DFT results

Calculations on a freestanding 1.93-nm-thick (0001)-oriented thin film of IrAl₃ (space group P6₃/mmc) (atomic layers: 15, termination: Al on both faces, as-cut spacing to next Al/Ir layer: 1.32 Å) with RPBE on rescaled r2SCAN geometries yield an electronic density of states at the Fermi energy, N(E_F) of 0.287 states/(eV atom). Calculations on the etch step (*Ge)(*Si)SiF2 + HF(g) + H2O(g) → (*Ge)SiF3 + *SiH + H2O(g) (HF breaking the Si-Si back bond, with H2O as the proton's relay; once the site has reacted with 1 HF) on (2×1)-reconstructed Si₀.₅Ge₀.₅(100) surface with each dimer atom terminated by one hydrogen atom (at the Si initially bonded to F at 1.60 and 1.61 Å, Si at 2.35 Å and Ge at 2.39 Å, breaking its 2.35 Å bond, 1.22 nm² cell) with r2SCAN+rVV10 (remark: one random arrangement of the alloy) yield a ZPE correction to the activation energy from the adsorbed state of -0.05 eV, a change in zero-point energy from the separated reactants to the transition state of 0.10 eV, a change in zero-point energy on co-adsorption of the two molecules before they react of 0.15 eV and a zero-point contribution to ΔE_rxn from separated reactants to separated products of 0.04 eV. With ωB97M-V//ωB97X-D3(BJ), we obtain for the reaction of Ga(C₂H₅)(CH₃O)₂ with CH₃OH to form Ga(CH₃O)₃ and C₂H₆ in the gas phase an Eckart tunneling correction factor for the highest transition state at 100 °C of 5.1, an Eckart tunneling correction factor for the highest transition state at 200 °C of 2.5, an Eckart tunneling correction factor for the highest transition state at 300 °C of 1.8 and an Eckart tunneling correction factor for the highest transition state at 400 °C of 1.5. Calculations on the etch step (*N)2SiF2 + HF(g) + HF(g) → (*N)SiF3 + *NH + HF(g) (HF breaking the Si-N back bond, with a second HF as the proton's relay; once the site has reacted with 1 HF; the site also has a dative bond to *NH2) on F/NH-terminated β-Si₃N₄(0001) (6.0 F/nm², 6.0 NH/nm²) (1.50 nm² surface cell) with r2SCAN+rVV10 (remark: not checked against measurements; other bonds change too) yield a reaction energy from separated reactants to separated products of -1.65 eV, an overall reaction energy at the best site identified (reactants and products both separated) of -1.72 eV, a ΔE (separated reactants → adsorbed products) of -2.07 eV and a desorption energy of the gas-phase product of 0.42 eV. With HSE, we obtain for gallium-site silicon neighboring a gallium vacancy defect in 3C-gallium monophosphide (charge +1, spin 3/2, about Cs symmetry, nucleus: P with 4 Ga at 2.36 to 2.37 Å, 3.79 Å from the atom with the most spin, mean of 2 alike) (remark: the ground state is unsure; the isotropic part lacks core polarization) a ³¹P HFC A_xx (principal value of smallest magnitude) of 5.40 MHz, an intermediate-magnitude principal value of the ³¹P hyperfine tensor of 5.72 MHz and a strongest principal phosphorus-31 hyperfine coupling of 25.0 MHz. Calculations on aluminum-site beryllium neighboring aluminum-site zirconium in wurtzite aluminium nitride (space group P6₃mc) (lowest-energy structure taken separately for each charge) with HSE (remark: not checked against measurements) yield a lowest principal value of the force dipole tensor at defect charge q = 0 (positive when it dilates the crystal) of -0.5 eV, an intermediate eigenvalue of the elastic dipole tensor in charge state 0 (positive for lattice expansion) of 7.2 eV and an elastic dipole tensor, max. principal value (q = 0, > 0 for expansion) of 7.7 eV. Calculations on amorphous-phase Rh₃₅Ti₆₅ (amorphized by a melt-quench cycle) with r2SCAN on PBEsol geometries (remark: a learned potential made the glass) yield a rough fraction of the site-projected N(E_F) on Rh sites of 23 % and a rough fraction of the site-projected N(E_F) on Ti sites of 77 %. With optB88-vdW//rev-vdW-DF2, we obtain for the reaction SiH₂I₂* → SiHI₂* + H* on Ni-terminated δ-Ni₂Si(100) (axes b < a < c) precovered with 2.9 PF₃ per nm² (surface cell area 1.05 nm²) (remark: the same calculation in rev-vdW-DF2 missed its lab check on clean surfaces' barriers; the layer rearranges into a higher form than its reference, and a lower one may exist) an E_TS − E(separately adsorbed products) of 0.34 eV, a TS energy vs. gas-phase reactant of -2.13 eV and a difference in gas-referenced transition-state energy between the covered and clean surfaces (covered − clean) of 0.15 eV.